AlCl₃/fluorinated α-Al₂O₃(0001) (15.3 bridging F nm⁻²), molecularly adsorbed at 0.73 per nm²
functional: r²SCAN+rVV10
surface deformation energy: 0.06 eV
E$_{def}$(adsorbate): 0.05 eV
interaction energy of the strained adsorbate and surface in the distortion/interaction analysis: -0.52 eV
nonlocal dispersion contribution to the adsorption energy: -0.29 eV
adsorption-induced change in zero-point energy: 0.02 eV
highest harmonic wavenumber of the adsorbate: 612 cm^-1

aqueous cleavage of the Si-O bond of Si((CH2)3NH2)(OH)2-OSiH3 (a cluster model of a low-k film or a silane's monolayer) by HF with H3O⁺, 1 M pre-complexed etchant, +3 explicit H2O, associative route
functional: B3LYP-D4/C-PCM
remark: this method missed its lab check
Gibbs energy change at 25 °C on going from the structure at the foot of the ωB97M-V barrier to the one at its top: 52.2 kJ mol⁻¹

slab model of the orthorhombic Pca21 ZrO$_2$ (111) surface (free-standing, 5 cation layers), ε$_{biaxial}$ = +3%, 1 OH⁻(ads) on P+ and 1 H⁺(ads) on P− per cell of area 49 Å², polar axis ∥ [001]
functional: r²SCAN+rVV10
remark: not checked against measurements
mean bond length of oxygen with 2 cation neighbours on the negatively polarised face: 2.06 Å
mean atoms-in-molecules (AIM) charge per O atom bonded to 2 cations at the negative (P−) polar face: -1.31 e
mean bond length of oxygen with 3 cation neighbours on the negatively polarised face: 2.19 Å
mean atoms-in-molecules (AIM) charge per O atom bonded to 3 cations at the negative (P−) polar face: -1.34 e
mean bond length of oxygen with 4 cation neighbours on the negatively polarised face: 2.22 Å
mean atoms-in-molecules (AIM) charge per O atom bonded to 4 cations at the negative (P−) polar face: -1.34 e

amorphous Si$_3$N$_4$ with 4.3 NH$_2$ and 4.3 NH per 100 Å² of surface, reaction [C4H10O3Si]H* + MoO2Cl2 → [C4H10O3Si]MoO2Cl* + HCl at a full inhibitor layer of butyltrihydroxysilane (bound by Si(nBu)(OH)3 + NH2* → SiC4H11O3* + NH3; 3.4 per nm²), lateral cell area: 1.16 nm²
functional: optB88-vdW//r²SCAN+rVV10
remark: not checked against measurements; an unconfirmed saddle; its edge-sharing tetrahedra may be unusually reactive; one patch of a glass that a learned potential made; the slab has a lower form
E$_{TS}$ − E(separated reactants): 0.01 eV
activation barrier from the adsorbed state: 0.60 eV

a-HfO$_2$ with an OH site density of 6.7 sites/nm², HfCl4 adsorbed on a full inhibitor layer of pyrrole (bound by pyrrole + OH* → C4H4N* + H2O; 3.3 per nm²), less one molecule per cell,, lateral cell area: 1.19 nm²
functional: ωB97M-V//r²SCAN+rVV10
remark: not checked against measurements; includes a rearrangement of the surface; one patch of a glass that a learned potential made
adsorption energy for molecular (undissociated) adsorption, negative if favourable: -2.45 eV

gaseous RhCl(OH), name: chloro(hydroxo)rhodium
functional: r²SCAN-D4//ωB97X-D3(BJ)
remark: the doublet is spin-contaminated, so the true gap may differ much
electronic energy of the doublet relative to the quartet: 0.18 eV

O-site F dopant in low-density a-InGaZnO$_4$ (4.75 g/cc), O site with d(O–Ga) = 1.82 Å and d(O–In) = 2.15, 2.16 Å in the defect-free cell
functional: HSE06
remark: a learned potential made the glass; not checked against measurements; one site in one model
reaction energy E$_r$ for occupying the vacant O site from ½F$_2$ (charge state going from 0 to +1, electron chemical potential at the CBM, negative if downhill): -4.14 eV
reaction energy E$_r$ for occupying the vacant O site from ½F$_2$ (charge state going from +2 to +1, electron chemical potential at the CBM, negative if downhill): -4.68 eV

cyclo[CH2CH2CH2CH2CH2CH2] adsorbed on Si-terminated C54-TiSi2(111)
functional: optB88-vdW//rev-vdW-DF2
remark: the same calculation in rev-vdW-DF2 missed its lab check
adsorption energy, with more negative values meaning stronger binding: -0.54 eV
reaction energy of formation from gaseous CH$_4$ and gaseous H$_2$: 3.29 eV